Computed values

[r2SCAN+rVV10] amorphous Si3N4 with 4.3 NH2 and 4.3 NH per nm², carrying the product of N-H* + Ru(EtCp)(NC4H4) → N-Ru(EtCp)* + pyrrole, reaction Ru(EtCp)* + H2 → RuH(EtCp)* + H* (with that H on an atom that held the fragment), 1.16 nm² cell (remark: its edge-sharing tetrahedra may be unusually reactive; one patch of a glass that a learned potential made; the precursor's own reaction is doubtful; the slab has a lower form): newly formed H-N bond length in the product = 1.01 Å, newly formed Ru-H bond length in the product = 1.64 Å
[r2SCAN+rVV10] bare molybdenum(110), reaction [C4H9S]* + Al(iBu)3 → iBu* + [C4H9S]Al(iBu)2 (Al(iBu)3 = triisobutylaluminium) at a full inhibitor layer of butanethiol (bound by BuSH → C4H9S* + ½ H2; 5.9 per nm²), 1.54 nm² cell (remark: not checked against measurements; an inhibitor lifts off the surface, over an unknown barrier; from a constrained structure, not a true saddle): TS energy relative to separated reactants = 5.87 eV, activation barrier relative to the adsorbed state = 6.57 eV
[transition-state theory on r2SCAN+rVV10] wurtzite-structure (B4) CoO(0001) with 5.7 bridging OH per nm², standing in for the native oxide of cobalt, reaction Ru(tmm)(CO)3 → C7H5O3Ru* + H* (by C-H scission; Ru(tmm)(CO)3 = tricarbonyl(trimethylenemethane)ruthenium) at a full inhibitor layer of butanethiol (bound by BuSH + OH* → C4H9S* + H2O; 5.7 per nm²), 1.40 nm² cell, gas at 10 Pa (remark: not checked against measurements; a structure isn't fully relaxed; from a constrained structure, not a true saddle; with estimated vibrations): log10 of the pre-exponential factor for the reaction from the adsorbed state in s⁻¹ at 250 °C = 12.9, lg(k/s⁻¹) for the reaction starting from the adsorbed state, 250 °C = -48.6
[r2SCAN+rVV10] bare ruthenium(0001), tetrakis(dimethylamido)hafnium adsorbed on a full inhibitor layer of (dimethylamino)dimethyl(octyl)silane (bound by SiMe2(nOct)(NMe2) → SiC12H28N* + ½ H2; 1.9 per nm²), less one molecule per cell,, 1.57 nm² cell (remark: a better pose may have been missed; the reference layer relaxed to a lower form): shortest distance from the molecule's H to the surface's Ru = 2.08 Å, elevation of the precursor's Hf above the highest non-hydrogen atom of the undisturbed layer = -0.2 Å, q_Bader of the adsorbed molecule = 0.02 e
[transition-state theory on r2SCAN+rVV10] a-HfO₂ with an OH site density of 6.7 sites/nm², reaction O-H* + Hf(NO3)4 → O-Hf(NO3)3* + HNO3 at a full inhibitor layer of bis(dimethylamino)dimethylsilane (bound by SiMe2(NMe2)2 + H* → SiC4H12N* + C2H7N; 1.7 per nm²), 1.19 nm² cell, gas at 10 Pa (remark: not checked against measurements; an unconfirmed saddle; one patch of a glass that a learned potential made; with estimated vibrations): lg(k_rev/s⁻¹), T = 250 °C = 10.3, log10 of the reactive uptake coefficient at 250 °C = 0.0
[r2SCAN+rVV10] (110)-oriented W with a (2×1) superstructure of O in threefold hollows (one O per two surface W atoms), reaction C4H9S* → C4H9* + S* at a full inhibitor layer of butanethiol (bound by BuSH → C4H9S* + ½ H2; 5.3 per nm²), 1.70 nm² cell (remark: this method missed its lab check on layers' densities and losses): activation energy E_a = 0.90 eV
[r2SCAN+rVV10] bare TaN(100) (cubic, distorted), reaction MoCl5 → MoCl4* + Cl* at a full inhibitor layer of 3-hexyne (bound by hexyne → C6H9* + ½ H2; 3.2 per nm²), 1.54 nm² cell (remark: not checked against measurements; from a constrained structure, not a true saddle; the ideal slab's distortion is peculiar to this cell; the inhibitors move aside, over an unknown barrier; the top may be a constrained point on the way into the layer): TS energy relative to separated reactants = -0.36 eV, shift of the transition-state energy by the inhibitor, inhibited less uninhibited surface, each at its best site = 7.03 eV
[rev-vdW-DF2//r2SCAN+rVV10] TiN(100) (clean surface), reaction RuO4 → RuO3* + O* at a full inhibitor layer of acetic acid (bound by AcOH → C2H3O2* + ½ H2; 5.6 per nm²), less one molecule per cell,, 1.78 nm² cell (remark: not checked against measurements; an unconfirmed saddle; its electronic state is in doubt): TS energy relative to separated reactants = -3.59 eV, activation barrier relative to the adsorbed state = 0.70 eV, shift of the transition-state energy by the inhibitor, inhibited less uninhibited surface, each at its best site = 2.03 eV
[transition-state theory on HSE06-D3(BJ)//r2SCAN+rVV10] Si(100)-(2×1), with one H on each dimer atom, carrying the product of MoOCl4 → MoOCl3* + Cl* (opening one of the surface's Si-Si bonds), H2 adsorbed, 1.18 nm² cell (remark: not checked against measurements; the precursor's own reaction is doubtful): common logarithm of k_des in s⁻¹ for the molecularly adsorbed species leaving intact at 150 °C = 12.8, common logarithm of k_des in s⁻¹ for the molecularly adsorbed species leaving intact at 250 °C = 12.8, common logarithm of k_des in s⁻¹ for the molecularly adsorbed species leaving intact at 350 °C = 12.7, common logarithm of k_des in s⁻¹ for the molecularly adsorbed species leaving intact at 450 °C = 12.7
[optB88-vdW//r2SCAN+rVV10] amorphous MoO3 with 4.1 OH per nm² (a model of molybdenum's native oxide), carrying the product of Ru(PhEt)(Et-chd) → Ru(PhEt)* + Et-chd, reaction Ru(PhEt)* + H2 → RuH(PhEt·H)*, 1.46 nm² cell (remark: not checked against measurements; one patch of a glass that a learned potential made; the precursor's own reaction is doubtful): energy of the adsorbed products relative to the separated reactants = 0.03 eV
[transition-state theory on optB88-vdW//r2SCAN+rVV10] a-SiO₂ with an OH site density of 4.1 sites/nm², reaction O-H* + MoO2Cl2 → O-MoO2Cl* + HCl at a full inhibitor layer of (dimethylamino)dimethyl(octyl)silane (bound by SiMe2(nOct)(NMe2) + H* → SiC10H23* + C2H7N; 2.8 per nm²), 1.45 nm² cell, gas at 10 Pa (remark: not checked against measurements; an unconfirmed saddle; one patch of a glass that a learned potential made; the slab has a lower form; with estimated vibrations): Arrhenius E_a of the reaction from the adsorbed state at 400 °C = 2.39 eV, lg(k/s⁻¹) for the reaction starting from the adsorbed state, 400 °C = -5.5, lg(k_rev/s⁻¹), T = 400 °C = 9.0, log10 of the reactive uptake coefficient at 400 °C = -16.7
[transition-state theory on optB88-vdW//r2SCAN+rVV10] bare Cu(111), reaction HfCpCl3 → Hf(C5H5)Cl2* + Cl* (HfCpCl3 = trichloro(cyclopentadienyl)hafnium) at a full inhibitor layer of acetic acid (bound by AcOH → C2H3O2* + ½ H2; 6.7 per nm²), 1.48 nm² cell, gas at 10 Pa (remark: not checked against measurements; an unconfirmed saddle; the inhibitors move aside, over an unknown barrier; the product can fall back, so it assumes a further step that takes 1 s; with estimated vibrations): common logarithm of the net per-site reaction rate in s⁻¹ at 150 °C, competition from other reactions ignored = -6.4, common logarithm of the net per-site reaction rate in s⁻¹ at 250 °C, competition from other reactions ignored = -5.7, common logarithm of the net per-site reaction rate in s⁻¹ at 350 °C, competition from other reactions ignored = -6.8
[r2SCAN+rVV10] a-Al₂O₃ with an OH site density of 7.2 sites/nm², reaction GeCl4 → GeCl3* + Cl* (with one of the surface's OH pulled off it and onto the Ge, so that the unit has no bond to the surface), 1.11 nm² cell (remark: this method missed its lab check on barriers; a lower path may exist; includes a surface proton's move; one patch of a glass that a learned potential made; the saddle may be that of another motion; the slab has a lower form): activation barrier relative to the adsorbed state = 0.85 eV
[transition-state theory on r2SCAN+rVV10] amorphous Ta₂O₅ with 4.7 OH per nm², carrying the product of O-H* + MoOF₄ → O-MoOF₃* + HF, reaction MoOF3* + H2 → MoHF3(OH)*, 1.27 nm² cell, gas at 10 Pa (remark: not checked against measurements; one patch of a glass that a learned potential made; the precursor's own reaction is doubtful; the product can fall back, so it assumes a further step that takes 1 s; the slab has a lower form; with estimated vibrations): common logarithm of the net per-site reaction rate in s⁻¹ at 150 °C, competition from other reactions ignored = -24.0, common logarithm of the net per-site reaction rate in s⁻¹ at 250 °C, competition from other reactions ignored = -21.4, common logarithm of the net per-site reaction rate in s⁻¹ at 350 °C, competition from other reactions ignored = -19.6, common logarithm of the net per-site reaction rate in s⁻¹ at 450 °C, competition from other reactions ignored = -18.3
[optB88-vdW//r2SCAN+rVV10] pristine Si–Co–Si trilayer-terminated CoSi₂(111), reaction MoO2Cl2 → MoO2Cl* + Cl* at a full inhibitor layer of (dimethylamino)trimethylsilane (bound by SiMe3(NMe2) → SiC5H14N* + H*; 2.7 per nm²), less one molecule per cell,, 1.10 nm² cell (remark: not checked against measurements; from a constrained structure, not a true saddle): TS energy relative to separated reactants = -2.42 eV, shift of the transition-state energy by the inhibitor, inhibited less uninhibited surface, each at its best site = 0.03 eV
[transition-state theory on r2SCAN+rVV10] clean (001) surface of C54-TiSi₂, reaction MoO2Cl2 → MoO2Cl* + Cl* at a full inhibitor layer of bis(dimethylamino)dimethylsilane (bound by SiMe2(NMe2)2 → SiC4H12N* + C2H6N*; 1.3 per nm²), 1.57 nm² cell, gas at 10 Pa (remark: not checked against measurements; an upper limit; the slab has a lower form; with estimated vibrations): log10 of the reactive uptake coefficient at 400 °C = 0.0
[transition-state theory on r2SCAN+rVV10 (no better than guessing on published processes)] bare Pt(111) versus amorphous Si₃N₄ with 4.3 NH₂ and 4.3 NH per nm², initial uptake of tris(acetylacetonato)ruthenium with no inhibitor, precursor at 10 Pa (remark: this method missed its lab check on sticking probabilities; first steps on ideal surfaces, not a film's selectivity; one patch of a glass that a learned potential made; the slab has a lower form; this approach missed its lab check on selectivity; uptake on Pt(111) may be too high): base-10 logarithm of the uptake rate on Pt(111) relative to Si₃N₄ at 150 °C = 14.2, base-10 logarithm of the uptake rate on Pt(111) relative to Si₃N₄ at 250 °C = 13.0, base-10 logarithm of the uptake rate on Pt(111) relative to Si₃N₄ at 350 °C = 12.1
[HSE06-D3(BJ)//r2SCAN+rVV10] H/Ge(100)-(2×1) at one H per dimer atom, reaction Ge-H* + MoOCl4 → Ge-MoOCl3* + HCl, 1.28 nm² cell (remark: not checked against measurements): energy of the adsorbed products relative to the separated reactants = -0.95 eV, reaction energy including product desorption, relative to the separated reactants = -0.66 eV, desorption energy of the gaseous by-product = 0.30 eV
[transition-state theory on HSE06-D3(BJ)//r2SCAN+rVV10] AlN(0001), with NH2 on three in four of the top Al atoms and NH3 on the rest, carrying the product of N-H* + MoO2(acac)2 → N-MoO(OH)(acac)2*, reaction MoO(OH)(acac)2* + H2 → MoHO(OH)(acac)* + Hacac, 1.00 nm² cell, gas at 10 Pa (remark: not checked against measurements; an unconfirmed saddle; the adsorbed and transition states count from slightly different forms of the surface; the polar slab has an unscreened field; the precursor's own reaction is doubtful; the saddle covers only part of the step; with estimated vibrations): common logarithm of the net per-site reaction rate in s⁻¹ at 150 °C, competition from other reactions ignored = -6.8, common logarithm of the net per-site reaction rate in s⁻¹ at 250 °C, competition from other reactions ignored = -4.8, common logarithm of the net per-site reaction rate in s⁻¹ at 350 °C, competition from other reactions ignored = -3.4, common logarithm of the net per-site reaction rate in s⁻¹ at 450 °C, competition from other reactions ignored = -2.3
[HSE06-D3(BJ)//r2SCAN+rVV10] 4H-SiC(0001), with one H on each top Si atom, reaction Ru(dmbd)(CO)3 → Ru(dmbd)(CO)2* + CO (Ru(dmbd)(CO)3 = tricarbonyl(2,3-dimethylbutadiene)ruthenium), 0.98 nm² cell (remark: not checked against measurements; on the hexagonally stacked one of this polytype's two terraces): energy of the adsorbed products relative to the separated reactants = 0.81 eV, reaction energy including product desorption, relative to the separated reactants = 0.96 eV, desorption energy of the gaseous by-product = 0.15 eV